intermetallic BaCaPt₂Ga₂ (space group P3̄m1, no. 164) by SevenNet-l3i5 (machine-learned potential) → volume 24.3 Å³ per atom